hydroxylated (-111) surface of monoclinic HfO2 with 2.3 terminal and 2.3 bridging OH groups per nm², surface Hf atom (bonded to 7 O; 1.8 Å below the adsorbate-free surface's top heavy atom) beside reacted HCOOH (split into CHO2 (on Hf) and H (on O)), coverage 0.76 per nm²
functional: r2SCAN ΔSCF on r2SCAN+rVV10 geometries
remark: its lab check passed, but had no case like this; other products may be lower; less sure for a transition metal in a compound
Hf 4f7/2 CLS relative to the substrate component: 0.19 eV
initial-state contribution to the Hf 4f7/2 core-level shift relative to the substrate peak: 0.08 eV
core-hole screening contribution to the Hf 4f7/2 BE shift relative to the substrate signal: 0.11 eV

dried a-SiO2 with strained, exposed Si atoms and 1.4 free OH groups per nm², Hf atom (bonded to 4 Br, and to O of the surface) of intact adsorbed HfBr4, coverage 0.69 per nm²
functional: r2SCAN ΔSCF on r2SCAN+rVV10 geometries
remark: not checked against measurements; one small patch, and a learned potential made the glass; the surface is metastable, as it has a lower form; at best metastable, as a reacted form is lower; less sure for a transition metal in a compound
Hf 4f7/2 CLS relative to Hf coordinated to 4 Br in an isolated HfBr4 molecule: -0.67 eV
Hf 4f7/2 CLS in the initial-state approximation, relative to Hf bonded to 4 Br in an isolated HfBr4 molecule: 0.00 eV
final-state relaxation contribution to the Hf 4f7/2 chemical shift from hafnium bonded to 4 bromine atoms in the free HfBr4 molecule: -0.67 eV